Computed values

r2SCAN+rVV10 run on amorphous SiO2 with 4.1 OH per nm², band of the symmetric C-H stretch of CH3 bonded to N (2 modes per cell) at the reacting site before the step (O)2Hf(NEtMe)2* + H2O → (O)2Hf(NEtMe)(OH)* + HNEtMe (earlier: Hf(NEtMe)4 binds at O-H and loses NEtMe as HNEtMe, then the grafted group loses NEtMe as HNEtMe to another O-H), 1.5 nm² cell (remark: one small patch, and a learned potential made the glass) finished: average length of the stretching bonds = 1.100 Å, Cartesian IFC between the bonded atoms in the bond direction = 27.8 eV/Å²